Relaxed structures from a DFT study of Au on Si's site next to interstitial Mn in Si (Fd-3m)

They can include metastable forms and reference structures, such as a clean host or a free molecule. Learned potentials proposed many of the starting structures, and made any amorphous part.

A periodic cell (AuMnSi215, net moment 4 μB), relaxed in HSE06:
217
Lattice="16.3327 0 0 0 0 16.3327 0 -16.3327 0" pbc="T T T"
Si 0.682 -15.651 0.691
Si 6.139 -15.647 0.694
Si 11.563 -15.649 0.686
Si 3.405 -12.925 0.687
Si 8.844 -12.927 0.677
Si 14.288 -12.923 0.686
Si 0.68 -10.207 0.683
Si 6.125 -10.208 0.68
Si 11.566 -10.205 0.677
Si 3.405 -7.491 0.678
Si 8.848 -7.485 0.68
Si 14.286 -7.5 0.695
Si 0.682 -4.769 0.695
Si 6.131 -4.765 0.678
Si 11.564 -4.766 0.688
Si 3.408 -2.043 0.695
Si 8.847 -2.041 0.683
Si 14.29 -2.043 0.691
Si 4.762 -14.291 2.045
Si 10.2 -14.286 2.042
Si 15.648 -14.287 2.046
Si 2.04 -11.57 2.045
Si 7.484 -11.569 2.042
Si 12.925 -11.561 2.042
Si 15.654 -8.852 2.041
Si 4.764 -8.85 2.042
Si 10.208 -8.845 2.042
Si 2.048 -6.134 2.045
Si 7.489 -6.125 2.042
Si 12.931 -6.123 2.045
Si 4.773 -3.409 2.045
Si 10.209 -3.4 2.045
Si 15.653 -3.403 2.049
Si 2.043 -0.681 2.049
Si 7.491 -0.681 2.041
Si 12.927 -0.676 2.046
Si 3.403 -15.651 3.408
Si 8.834 -15.648 3.395
Si 14.289 -15.649 3.406
Si 0.68 -12.93 3.406
Si 6.121 -12.929 3.404
Si 11.563 -12.923 3.397
Si 3.403 -10.212 3.403
Si 8.846 -10.207 3.401
Si 14.287 -10.195 3.395
Si 0.682 -7.498 3.397
Si 6.127 -7.488 3.401
Si 11.568 -7.482 3.404
Si 3.409 -4.769 3.4
Si 8.851 -4.764 3.403
Si 14.29 -4.764 3.408
Si 0.681 -2.041 3.408
Si 6.138 -2.043 3.397
Si 11.569 -2.04 3.406
Si 15.647 -11.548 4.744
Si 15.655 -6.14 4.749
Si 4.78 -0.683 4.749
Si 10.188 -0.675 4.744
Si 2.033 -14.299 4.772
Si 7.479 -14.289 4.765
Si 12.921 -14.282 4.755
Si 4.759 -11.573 4.766
Si 10.205 -11.565 4.764
Si 2.041 -8.857 4.763
Si 7.486 -8.847 4.764
Si 12.928 -8.84 4.765
Si 4.768 -6.128 4.764
Si 10.212 -6.12 4.766
Si 2.048 -3.409 4.756
Si 7.496 -3.402 4.763
Si 12.938 -3.393 4.772
Si 15.651 -0.679 4.766
Si 0.669 -15.655 6.138
Si 6.121 -15.653 6.127
Si 11.537 -15.647 6.09
Si 3.396 -12.934 6.127
Si 8.84 -12.927 6.122
Si 14.286 -12.897 6.09
Si 0.678 -10.213 6.128
Si 6.123 -10.211 6.122
Si 11.566 -10.2 6.122
Si 3.408 -7.499 6.117
Si 8.85 -7.483 6.122
Si 14.292 -7.481 6.127
Si 0.68 -4.78 6.098
Si 6.139 -4.769 6.117
Si 11.573 -4.756 6.127
Si 3.42 -2.041 6.098
Si 8.853 -2.039 6.128
Si 14.294 -2.03 6.138
Si 15.613 -14.262 7.445
Si 12.902 -0.64 7.446
Si 4.753 -14.296 7.49
Si 10.203 -14.283 7.478
Si 2.031 -11.583 7.495
Si 7.48 -11.568 7.485
Si 12.922 -11.563 7.478
Si 4.764 -8.855 7.486
Si 10.207 -8.841 7.485
Si 15.649 -8.848 7.486
Si 2.037 -6.143 7.465
Si 7.495 -6.125 7.486
Si 12.935 -6.113 7.49
Si 4.782 -3.398 7.465
Si 10.223 -3.391 7.495
Si 15.682 -3.416 7.461
Si 2.056 -0.709 7.461
Si 7.488 -0.677 7.486
Si 3.379 -15.663 8.838
Si 8.851 -15.649 8.844
Si 14.199 -15.558 8.765
Si 0.656 -12.952 8.842
Si 6.119 -12.933 8.845
Si 11.532 -12.892 8.844
Si 3.399 -10.216 8.845
Si 8.836 -10.197 8.842
Si 14.288 -10.211 8.844
Si 0.683 -7.489 8.846
Si 6.144 -7.504 8.84
Si 11.572 -7.48 8.845
Si 3.489 -4.849 8.795
Si 8.856 -4.759 8.845
Si 14.303 -4.74 8.838
Si 0.711 -2.071 8.798
Si 6.129 -2.043 8.846
Si 11.592 -2.017 8.842
Si 2.125 -3.486 10.092
Au 15.567 -0.596 10.067
Si 2.002 -14.331 10.214
Si 7.486 -14.29 10.204
Si 12.89 -14.251 10.169
Si 4.755 -11.578 10.208
Si 15.646 -11.577 10.206
Si 10.185 -11.545 10.204
Si 2.04 -8.853 10.207
Si 7.489 -8.85 10.209
Si 12.929 -8.847 10.204
Si 4.802 -6.162 10.217
Si 10.218 -6.116 10.209
Si 15.642 -6.122 10.194
Si 7.493 -3.401 10.207
Si 12.971 -3.363 10.215
Si 4.762 -0.67 10.194
Si 10.216 -0.674 10.206
Si 0.652 -15.657 11.635
Si 6.128 -15.654 11.566
Si 11.582 -15.641 11.557
Si 3.38 -12.947 11.558
Si 8.847 -12.928 11.567
Si 14.28 -12.942 11.557
Si 0.676 -10.215 11.564
Si 6.121 -10.213 11.566
Si 11.567 -10.207 11.567
Si 3.404 -7.495 11.567
Si 8.852 -7.482 11.566
Si 14.293 -7.489 11.567
Si 0.687 -4.786 11.563
Si 6.135 -4.765 11.567
Si 11.586 -4.741 11.558
Mn 0.69 -2.051 11.562
Si 3.425 -2.048 11.562
Si 8.855 -2.037 11.564
Si 14.297 -2.014 11.637
Si 4.774 -14.278 12.918
Si 10.213 -14.293 12.923
Si 2.037 -11.575 12.927
Si 7.487 -11.567 12.928
Si 12.932 -11.574 12.923
Si 4.765 -8.852 12.932
Si 15.652 -8.852 12.927
Si 10.206 -8.848 12.928
Si 2.051 -6.129 12.938
Si 7.492 -6.125 12.932
Si 12.918 -6.134 12.918
Si 4.769 -3.411 12.938
Si 10.215 -3.397 12.927
Si 7.492 -0.68 12.927
Si 15.642 -14.281 12.954
Si 15.568 -3.474 13.022
Si 12.92 -0.671 12.955
Si 2.112 -0.596 13.021
Si 8.849 -15.648 14.289
Si 14.278 -15.639 14.306
Si 0.672 -12.917 14.301
Si 6.128 -12.924 14.29
Si 11.567 -12.928 14.288
Si 3.402 -10.216 14.287
Si 8.846 -10.206 14.289
Si 14.288 -10.21 14.289
Si 0.682 -7.496 14.29
Si 6.128 -7.489 14.288
Si 11.563 -7.489 14.291
Si 3.408 -4.769 14.297
Si 8.855 -4.763 14.287
Si 0.684 -2.045 14.336
Si 6.135 -2.042 14.29
Si 11.556 -2.033 14.301
Si 3.481 -15.607 14.368
Si 14.246 -4.842 14.369
Si 7.486 -14.29 15.649
Si 10.206 -11.567 15.649
Si 12.929 -8.847 15.649
Si 2.032 -14.277 15.666
Si 12.921 -14.281 15.664
Si 4.763 -11.57 15.652
Si 15.649 -11.56 15.661
Si 2.045 -8.854 15.65
Si 7.487 -8.847 15.652
Si 15.667 -6.158 15.685
Si 4.771 -6.131 15.655
Si 10.209 -6.124 15.652
Si 2.055 -3.416 15.669
Si 7.494 -3.406 15.65
Si 12.916 -3.393 15.666
Si 4.797 -0.695 15.684
Si 10.199 -0.677 15.661
Si 15.639 -0.667 15.664
